{"formula": "a free-standing (001) film of 6 cation layers cut from tetragonal (P42/nmc) HfO2", "case": "indexed on a 3.6 × 3.6 × 5.2 Å cell, with 4 H2O taken up on each face per 25 Å² cell", "xc": "HSE06 on r2SCAN+rVV10 geometries", "remark": "not checked against measurements; it may have no barrier to the lower form; some molecules are loosely bound and turn easily; sensitive to the arrangement of H; only metastable", "absolute difference in E_vac between the top and bottom surfaces [eV]": 0.01}
{"formula": "reaction Ir(cod)(Cp)* → Ir(cod)* + (Cp)* on Ir(100)", "case": "cod: 1,5-cyclooctadiene", "xc": "harmonic transition-state theory on optB88-vdW//rev-vdW-DF2", "remark": "the same calculation in rev-vdW-DF2 missed its lab check on barriers; DFT didn't follow the whole path", "decadic logarithm of the forward rate coefficient in s⁻¹ at 200 °C": 10.1, "decadic logarithm of the forward rate coefficient in s⁻¹ at 300 °C": 10.5, "decadic logarithm of the forward rate coefficient in s⁻¹ at 400 °C": 10.7, "log₁₀(k_−1/s⁻¹), reverse step, per site with θ = 1 for each reacting adsorbate, T = 300 °C": -23.9, "reactive sticking coefficient at 300 °C (log10)": 0.0}
{"formula": "bare In0.5Ga0.5As(110)", "case": "surface As atom (bonded to 2 Ga and In, and to Si of the adsorbate; 0.5 Å below the adsorbate-free surface's top heavy atom) beside reacted SiH2Cl2 (split into ClH2Si (on As) and Cl (on Ga)), coverage 0.69 per nm²", "xc": "r2SCAN ΔSCF on r2SCAN+rVV10 geometries", "remark": "its lab check passed, but had no case like this; the alloy is an ordered stand-in; its calibration, in a metal, may not carry over; other products may be lower", "As 3d5/2 binding energy (referenced to the vacuum level of the adsorbate-free surface, calibrated to one measured line) [eV]": 46.01}
{"formula": "gas-phase dissociative ionization e⁻ + MgCpCl → MgCl + Cp⁺ + 2 e⁻", "xc": "PBE0-D3(BJ)//ωB97X-D3(BJ)", "remark": "not checked against measurements", "thermochemical threshold Eth(0 K) [eV]": 11.71}
{"formula": "MoCl4 adsorbed on the Mo(321) surface precovered with 7.2 × 10^14 CH3/cm²", "case": "cell cross-section 1.11 nm^2", "xc": "rev-vdW-DF2", "remark": "the layer rearranges into a higher form than its reference, and a lower one may exist; an adsorbed state may be short-lived; the search may have missed a lower arrangement of the layer", "shortest Mo(adsorbate)–Mo(surface) bond length [angstrom]": 2.64, "shortest interfacial Cl–Mo bond, adsorbate Cl to surface Mo [angstrom]": 2.42, "length of the longest Mo-Cl bond within the adsorbed species [angstrom]": 2.58}
{"formula": "the reaction RhCl(PF3)2* → RhCl(PF3)* + PF3* on Rh(100)", "xc": "RPBE//rev-vdW-DF2", "remark": "this method puts whole depositions too far uphill; a bond is so stretched that an adsorbate may be little more than its pieces", "reaction energy E_rxn, non-interacting separate adsorbates [eV]": -0.47}
{"formula": "amorphous In-Zn-O with In:Zn = 1:5", "case": "O atom (bonded to 4 Zn; 3.94 Å from the defect) at an O vacancy holding two H (charge 0; as two H on metals; the missing O was bonded to 2 In and 2 Zn; nearest metals Zn at 1.9 Å, In at 2.2 Å, In at 2.5 Å, Zn at 2.7 Å and Zn at 3.6 Å)", "xc": "HSE06 on r2SCAN geometries", "remark": "such values missed their lab check; a learned potential made the glass", "C_Q(¹⁷O) [MHz]": -2.50}
{"formula": "wurtzite aluminium nitride", "case": "complex formed by a scandium dopant on an aluminum site and a vacant aluminum site (Sc_Al–Va_Al), spin magnetic moments of 2 and 1 μB in charge states -1 and -2, respectively", "xc": "r²SCAN", "remark": "from an extrapolated curve; such barriers missed their lab check, and real ones can be far lower", "classical barrier for hole capture at charge state -2 (configuration-coordinate diagram) [eV]": 1.02}
{"formula": "Si substituting for Al at the coincidence interface of IrAl(110) with Ta-terminated WC-type TaN(0001)", "case": "one solute atom per 1.14 nm², matched at 9:16 surface cells, rotated by 5.9°, TaN strained by -0.4% and -4.2%", "xc": "PBEsol", "remark": "the same calculation in r2SCAN missed its lab check; an idealized interface, with no sites tried inside the TaN; the conductor would break within itself first", "Rice-Wang change in cleavage work per impurity atom (negative when embrittling), impurity left on the IrAl side of the cleaved interface [eV]": -0.18}
{"formula": "superlattice of alternating (111) layers of perovskite BaTiO3 and BaZrO3", "case": "repeat unit of 2 + 2 cation layers, cell fully relaxed in R-3m, pseudocubic a, b, c from shortest to longest, fixed-cell monodomain response at 0 K", "xc": "LDA", "remark": "the same calculation in r2SCAN+rVV10 missed its lab check; functionals disagree on whether it's polar", "average total (electronic + ionic) dielectric constant": 389, "out-of-plane static relative permittivity": 125, "static dielectric tensor component εaa": 389, "static permittivity in the b direction": 389, "c-axis static κ": 389}
{"formula": "amorphous-phase GeSe", "case": "one H2 molecule, one amorphous cell, at the diffusion path's bottleneck, nearest atom 2.11 Å from its center in the gas-free matrix, minimum penetrant–matrix distance H–Se 2.54 Å", "xc": "PBE0-D3(BJ) on r2SCAN+rVV10 geometries", "remark": "not checked against measurements; a learned potential made the glass", "permeation barrier (highest point on the lowest-barrier path through the glass, relative to the free gas) [eV]": 0.55, "activation energy for diffusion, from the most stable site to the top of the easiest path through the glass [eV]": 0.69}
{"formula": "F_O defect in a-In-Ga-Zn-O with a cation ratio of In:Ga:Zn = 4:2:3", "case": "O site originally coordinated by Zn (1.94 Å) and three In (2.12, 2.24 and 2.28 Å)", "xc": "r²SCAN", "remark": "a learned potential made the glass; not checked against measurements; one site in one model", "Fermi level, counted upwards from the conduction band minimum, at which the ion takes two electrons and parts into a neutral O vacancy and a distant ion (charge +1) [eV]": 0.71}
{"formula": "β-Si3N4(0001) with 6.0 NH2 and 6.0 NH per nm²", "case": "gain peak (mostly the symmetric N-H stretch of hydrogen-bonded NH2 bonded to Hf and Si) in the infrared difference spectrum (after less before, reacting groups only, field normal to the surface, 20 cm-1 line width) of the step N-H* + HfCl4 → N-HfCl3* + HCl, 1.5 nm² cell", "xc": "r2SCAN+rVV10", "remark": "such values missed their lab check in r2SCAN+rVV10; the product may have lower forms", "band position (harmonic approximation) [cm-1]": 3374}
{"formula": "reactant adduct in the vapor-phase ligand-exchange step W(CH3)6 + Zn(C2H5)2 → W(C2H5)(CH3)5 + Zn(C2H5)(CH3)", "case": "singlet spin state", "xc": "r2SCAN-D4//ωB97X-D3(BJ)", "remark": "not checked against measurements", "ΔH(298 K) relative to separated reactants [kJ mol⁻¹]": -16.0}
{"formula": "a-SiO2 (4.1 OH/nm²)", "case": "band of the Si-O stretch of OH bonded to Si (mixed with the motion of the slab's own bonds; the lower in wavenumber of 2 such; one mode per cell) at the reacting site before the step O-H* + O-HfI3* → (O)2HfI2* + HI (earlier: HfI4 binds at O-H and loses I as HI), supercell cross-section 1.5 nm²", "xc": "rev-vdW-DF2", "remark": "not checked against measurements; one small patch, and a learned potential made the glass", "absolute IR intensity A per cell (E-field perpendicular to the surface) [km/mol]": 17}
{"formula": "4H-carborundum", "case": "complex formed by a beryllium dopant on a silicon site and fluorine at an interstitial site (Be_Si–F_i), 4H polytype, charge 0, spin 1/2, on the hexagonal site of Si, about Cs symmetry, nucleus: Si with 4 C at 1.84 to 1.89 Å, 1.84 Å from the atom with the most spin", "xc": "DD-PBE0 on HSE06 geometries", "remark": "the isotropic part lacks core polarization", "isotropic part of the ²⁹Si hyperfine tensor [MHz]": 25.7, "²⁹Si dipolar hyperfine coupling T (A∥ = a_iso + 2T) [MHz]": 0.88}